DFT results

Compound	Theory	Energy referenced to the starting point [eV]
HfO2: polar orthorhombic HfO2 with 1 Al and 3 H added, and 1 Hf removed, structure 3a87b3	PBEsol	-0.50
model 909087 of the ruthenium (0001) surface with an extra 1 Cu, 1 O and 1 H	PBEsol	-2.23
SiC: 4H-SiC with 3 Cl and 1 Si added, in charge state +2, structure 9741c1	PBEsol	-4.92
Al2O3: the α-Al2O3(0001) surface with 1 Cl, 1 F and 2 H added, and 1 O removed, structure a8e102	r2SCAN	-1.47
Si: the Si(001) surface with 1 N and 3 H added, structure 322ef9	PBEsol	-1.78
SiO2: α-quartz with 1 B, 1 Na and 1 H added, and 1 O removed, in charge state +2, structure ffbf5c	PBEsol	-3.34
GaAs: the GaAs(110) surface with 1 O, 1 S and 2 H added, structure b249b5	r2SCAN	-0.73
Ge: germanium with 1 B and 1 N added, and 3 Ge removed, in charge state −1, structure 604e18	PBEsol	-0.43
ZrO2: monoclinic ZrO2 with 1 N, 1 Ti and 1 H added, and 1 Zr removed, in charge state −2, structure 6b4539	PBEsol	-2.31
MoS2: monolayer MoS2 with 2 C and 2 H added, and 2 S removed, structure 298352	r2SCAN	0.04
C: diamond with 1 B and 1 S added, and 4 C removed, structure 121e99	PBEsol	-0.19
MgO: MgO with 1 B, 1 C and 1 H added, and 1 O removed, in charge state +2, structure 2ca73c	PBEsol	-2.22
WSe2: monolayer WSe2 with 3 Si added and 2 Se removed, structure 0bdd84	r2SCAN	-2.00
TiN: the TiN(001) surface with 1 C, 1 O and 2 H added, and 1 Ti removed, structure 44a53f	r2SCAN	-0.92
Cu: the Cu(111) surface with 3 O added, structure b8fe1c	r2SCAN	-3.44
GaN host cell + 1 F + 1 N + 1 Si − 1 Ga (geometry 418448)	r2SCAN	-0.48